Calculated properties

Q: What does PBEsol give for As4SnS8 (#216) (pressure: 4.5 GPa)?
A: The average electron effective mass is 0.29 mₑ.

Q: What does PBEsol give for the rubidium lithium sulfide RbLi3S2 (#12)?
A: The average electron effective mass is 0.35 mₑ.

Q: What does rev-vdW-DF2 give for LuCsCl2Br2 (#160)?
A: The average electron effective mass is 0.34 mₑ.

Q: What does MS0 give for hexagonal diamond Si (P63/mmc) (+0.75% shear strain between [0001] and [1-100]) (remark: doubtful)?
A: The average electron effective mass is 0.29 mₑ.
Experimentally, unstrained Si (phase not stated) has an electron mass of 0.19 m_e (light electrons (smaller of two masses)).

Task: estimate the r²SCAN result for Na2AlGaSSe3 (P1) (on the lattice of Cu2AlGaSSe3) (remark: doubtful).
Answer: average electron effective mass 0.66 mₑ

Q: What does rVV10 give for O (P41212) (at 2 GPa)?
A: The average electron effective mass is 1.37 mₑ.

Task: estimate the HSE06 result for the lithium actinium antimonide Li3AcSb2 (#164).
Answer: average electron effective mass 0.26 mₑ

Task: estimate the r2SCAN-L result for C6H16I2N2Pd (#15) (pressure: 3 GPa).
Answer: average electron effective mass 1.09 mₑ

Q: What does MGGAC give for the magnesium hafnium zirconium nitride Mg2HfZrN4 (#10) (+2% equibiaxial strain in (001))?
A: The average electron effective mass is 0.40 mₑ.

Task: estimate the LDA result for SiF4 (#15).
Answer: average electron effective mass 0.60 mₑ

Q: What does revTPSS give for the yttrium cadmium sulfide Y2CdS4 (#227) (using the Sc2CdS4 cell parameters)?
A: The average electron effective mass is 0.23 mₑ.

Q: What does r²SCAN give for anti-K2NiF4-type Ca4As2O ((100) biaxial strain, ε_∥ = +1.5%, ε_⊥ = 0)?
A: The average electron effective mass is 0.31 mₑ.

Q: What does r²SCAN give for NaCa2BiO5 (Immm)?
A: The average electron effective mass is 0.55 mₑ.

Task: estimate the HLE16 result for CdSb4Te7 (#164).
Answer: average electron effective mass 0.14 mₑ

Task: estimate the r²SCAN result for In6PAs5 (#146) (remark: doubtful: the gap is so narrow that the bands may be inverted).
Answer: average electron effective mass 0.02 mₑ

Q: What does PBEsol give for Ca2Ti2S3O3 (Fmm2)?
A: The average electron effective mass is 0.39 mₑ.

Q: What does r2SCAN+D3(BJ) give for C7H3ClN2O2 (#2) (+1.5% equibiaxial strain in (001))?
A: The average electron effective mass is 8.98 mₑ.

Q: What does rVV10 give for CH2ClI (#33) (+0.5% equibiaxial strain in (001))?
A: The average electron effective mass is 1.22 mₑ.

Task: estimate the HSE06+D3 result for C14H12N2O4 (#2) ((001) biaxial strain, ε_∥ = +1.6%, ε_⊥ = 0) (remark: doubtful).
Answer: average electron effective mass 3.04 mₑ

Task: estimate the SCAN+rVV10 result for the strontium scandium oxide Sr2Sc2O5 (#123) (ε = -3% along [100], all other strain components zero).
Answer: average electron effective mass 0.74 mₑ

Q: What does MVS give for Ga4B3Sb7 (R3)?
A: The average electron effective mass is 0.30 mₑ.

Q: What does HSE06 give for C5FeO5 (#15)?
A: The average electron effective mass is 3.50 mₑ.

Task: estimate the optB86b-vdW result for ZrSSe (#31).
Answer: average electron effective mass 0.65 mₑ

Task: estimate the HSE12 result for Rb2LiAlH6 (Fm-3m).
Answer: average electron effective mass 0.44 mₑ

Task: estimate the PBEsol result for BaMg2P2O8 (P-3).
Answer: average electron effective mass 0.50 mₑ

Q: What does HSE06 give for Mg6TiO8 (Fm-3m) (+2% uniaxial strain along [001]) (remark: doubtful)?
A: The average electron effective mass is 2.85 mₑ.

Q: What does r2SCAN+D3(BJ) give for C9H3BCl4F2N2 (#2) (pressure: 1.5 GPa)?
A: The average electron effective mass is 2.43 mₑ.

Q: What does SCAN give for the cadmium manganese sulfide CdMnS2 (#8) ((100) biaxial strain, ε_∥ = +1%, ε_⊥ = 0)?
A: The average electron effective mass is 0.25 mₑ.

Task: estimate the LDA result for Ca5S4Se (#12) (remark: doubtful).
Answer: average electron effective mass 0.40 mₑ

Q: What does r2SCAN+rVV10 give for the silver gallium sulfide AgGaS2 (#166) (strained +1.5% in shear between [11-20] and [1-100]) (remark: doubtful)?
A: The average electron effective mass is 0.32 mₑ.

Q: What does r²SCAN give for Pb2ZrO2Se2 (I4/mmm) (+1% uniaxial strain along [110])?
A: The average electron effective mass is 0.30 mₑ.

Task: estimate the r2SCAN+D3(BJ) result for As7PS12 (#6).
Answer: average electron effective mass 0.37 mₑ